Simulation summary

According to r2SCAN on HSE06 geometries, Be on Zr's site in monoclinic ZrO2 (P21/c) (charge -1, spin 1/2, about C1 symmetry, nucleus: Zr with 7 O at 2.04 to 2.27 Å, 2.27 Å from the atom with the most spin) (remark: this charge is never the stable one; the isotropic part is numerically unsure by about 3 MHz; the isotropic part lacks core polarization; in a test radical the isotropic part was over 25% off the all-electron value) has a ⁹¹Zr Fermi contact term A_iso of 6.14 MHz.